DFT results

compound; symmetry; case; functional; remark; harmonic mean of the directional hole effective masses [m_e]
Ca2OF2; Cmmm; on the lattice of Sr2OF2; DFT-PBE; doubtful; 3.314